With r2SCAN, we obtain for HfZr2Al4C6 (R-3m) a ρ of 5.72 g/cm³, a decomposition energy (negative if stable) of 29 meV atom⁻¹, an E_coh of 6.58 eV/atom and a density of states at the Fermi level of 0.14 per eV per atom.